Formula	Symmetry	Case	Functional	Wavenumber below which modes carry 50% of the heat in a polycrystal with 100 nm grains [cm-1]	Wavenumber below which modes carry 90% of the heat in a polycrystal with 100 nm grains [cm-1]
Hf<sub>2</sub>Mg<sub>3</sub>N<sub>6</sub>Zr	No. 12	at 300 K	r2SCAN	113	383
F<sub>5</sub>FeNa<sub>2</sub>	No. 15	at 300 K	r²SCAN+U	52	276
O<sub>5</sub>Ta<sub>2</sub>	No. 63	at 300 K	r2SCAN	72	333
Ca2MnAs2	Ibam	at 300 K	r2SCAN	61	160